a 2:1 CN:P mixed monolayer on the carbon face of cubic (3C) SiC(111) strained by −2.3% was studied in PBEsol, where its energy change upon grafting equals 0.382 eV per site. Within PBEsol, −1.9%-strained Si(111) with a mixed 2:1 H/I termination is found to have an energy change upon grafting of -0.271 eV per site.